DFT results

At the HSE level, Fe_Zr in baddeleyite (zirconium dioxide) (charge -1, spin 5/2, about C1 symmetry, nucleus: Zr with 7 O at 2.03 to 2.31 Å, 3.83 Å from the atom with the most spin) (remark: hardly checked against measurements for such a metal; the isotropic part is numerically unsure by about 3 MHz; the isotropic part lacks core polarization) shows a smallest-magnitude principal value of the ⁹¹Zr hyperfine tensor of -3.04 MHz, an intermediate-magnitude principal value of the ⁹¹Zr hyperfine tensor of -3.06 MHz and an A(⁹¹Zr) principal value (largest in magnitude) of -4.33 MHz.